DFT results

HSE06 gives the C_i–Sn_Si center in diamond cubic Si [Fd-3m, No. 227] (charge -1, spin 1/2, about Cs symmetry, nucleus: Si with 1 C at 1.79 Å and 3 Si at 2.32 to 2.41 Å, 3.1 Å from the atom with the most spin) (remark: probably depends on the cell's size; the isotropic part lacks core polarization) a weakest principal silicon-29 hyperfine coupling of -52.8 MHz, an intermediate-magnitude principal value of the ²⁹Si hyperfine tensor of -53.4 MHz and a ²⁹Si A-tensor eigenvalue of greatest magnitude of -55.2 MHz.